## NbMoO5 (Amm2), -0.75% biaxial strain in the (001) plane
CHGNet 0.3.0 (machine-learned potential) results
energy relative to the unstrained cell: 1.560 meV/atom
mean in-plane stress, positive in tension: -2.308 GPa

## ordered W0.5Mo0.5S2, two-dimensional (2D) nanosheet, under an in-plane biaxial strain of +1%
Stillinger-Weber (force field) results
energy relative to the unstrained cell: 2.494 meV/atom
mean in-plane stress, positive in tension: 1.382 N/m

## NbO6Sr2Ti (P4/mmm), +1% uniaxial deformation along [100]
PET-MAD-S 1.6 (machine-learned potential) results
energy relative to the unstrained cell: 1.177 meV/atom
uniaxial stress, positive in tension: 2.971 GPa

## GeTe, two-dimensional (2D) nanosheet, under an in-plane biaxial strain of +1%
WC results
energy relative to the unstrained cell: 1.747 meV/atom
mean in-plane stress, positive in tension: 0.633 N/m

## CSi (P3m1), (10-10) biaxial strain, ε = -2.4%
EDIP (force field) results
energy relative to the unstrained cell: 18.88 meV/atom
mean in-plane stress, positive in tension: -12.46 GPa

## Co3FeMnNi3 (P-4m2), (001) biaxial strain, ε = +1%
SevenNet-0 (machine-learned potential) results
energy relative to the unstrained cell: 0.949 meV/atom
mean in-plane stress, positive in tension: 1.349 GPa

## B6NP5 (Cm), +1.5% [100]/[010] shear strain
PET-OMAD-S+D3(BJ) (machine-learned potential) results
energy relative to the unstrained cell: 1.224 meV/atom
shear stress: 2.526 GPa

## ordered Hf0.25Zr0.25Ti0.5S2 (P3m1), (0001) biaxial strain, ε = +1.5%
optB88-vdW results
energy relative to the unstrained cell: 4.751 meV/atom
mean in-plane stress, positive in tension: 2.361 GPa

## O3Pb2 (Cmcm), +2% uniaxial deformation along [100]
PET-MAD-S 1.6 (machine-learned potential) results
energy relative to the unstrained cell: 3.505 meV/atom
uniaxial stress, positive in tension: 3.631 GPa

## Ba2LaO6Ta (C2/m), (001) biaxial strain, ε = -1%
PW91 results
energy relative to the unstrained cell: 1.853 meV/atom
mean in-plane stress, positive in tension: -1.789 GPa

## ordered Cd0.5Hg0.5Te0.875Se0.125 (P3m1), biaxially strained by +2.4% in the (10-10) plane, cell otherwise fixed
SevenNet-l3i5 (machine-learned potential) results
energy relative to the unstrained cell: 9.722 meV/atom
mean in-plane stress, positive in tension: 1.712 GPa

## ZrNbW2N4 (Pmm2), -1.5% biaxial strain in the (001) plane
r²SCAN results
remark: doubtful
energy relative to the unstrained cell: 10.58 meV/atom

## Al6BaHfNi4 (P6/mmm), (0001) biaxial strain, ε = -1.2%
SevenNet-0 (machine-learned potential) results
energy relative to the unstrained cell: 3.034 meV/atom
mean in-plane stress, positive in tension: -2.557 GPa

## Sn3Si (P-4m2), +1.6% uniaxial strain along [110], other dimensions held
r²SCAN results
energy relative to the unstrained cell: 1.905 meV/atom
uniaxial stress, positive in tension: 1.273 GPa

## Co6Ga2Mn3Si (I4/mmm), biaxially strained by +1% in the (001) plane, cell otherwise fixed
GGA-PBEsol results
remark: doubtful
energy relative to the unstrained cell: 3.253 meV/atom

## GaInO3 (Cm), +0.75% uniaxial deformation along [010]
PET-OMat-S (machine-learned potential) results
energy relative to the unstrained cell: 0.401 meV/atom
uniaxial stress, positive in tension: 1.313 GPa